r²SCAN with a full core hole predicts that an O atom (of a hydroxyl; neighbours Zn at 2.03 Å (which has 4 O), Zn at 2.05 Å (4 O), In at 2.47 Å (6 O); H at 0.968 Å; 0.97 Å from the defect) at interstitial H (charge +1; as a hydroxyl; nearest metals Zn at 2.5 Å, Zn at 2.5 Å, In at 2.8 Å, Zn at 3.4 Å and In at 3.5 Å) in amorphous InGaZnO$_{4}$ with a low mass density of 5.53 g cm⁻³ (1 eV line broadening, absolute energy scale set by the measured peak of ZnO) (remark: not checked against measurements; a learned potential made the glass) has a X-ray absorption cross-section σ at O K-edge peak 1 of 3 of 1.56 Mb, an O K-edge XANES peak height (absolute cross section, 2nd of 3 peaks) of 0.87 Mb and a maximum cross-section of the 3rd of 3 peaks in the O K-edge absorption spectrum of 0.46 Mb.